Calculated properties

At the r2SCAN+rVV10 level, the reaction C4H10N* + H2 → BuNH2 + H* at a full inhibitor layer of butylamine (bound by BuNH2 → C4H10N* + ½ H2; 5.6 per nm²) on bare TiN(100) (1.78 nm² cell) shows a Bader atomic charge of the Ti atom taking part in the reaction, at the transition state of 2.01 e and a Bader atomic charge of the N atom taking part in the reaction, at the transition state of -1.18 e.
At the r2SCAN+rVV10 level, the reaction HfCp(NMe2)3 → Hf(C5H5)(NMe2)2* + NMe2* (HfCp(NMe2)3 = (cyclopentadienyl)tris(dimethylamido)hafnium) on bare TiC(100) (1.21 nm² cell) (remark: crowded by its periodic images; the saddle covers only part of the step; the saddle may be that of another motion) shows a Bader atomic charge of the Ti atom taking part in the reaction, at the transition state of 1.84 e, a Bader atomic charge of the C atom taking part in the reaction, at the transition state of -1.98 e, a Bader atomic charge of the Hf atom taking part in the reaction, at the transition state of 2.23 e and a Bader atomic charge of the N atom taking part in the reaction, at the transition state of -1.02 e.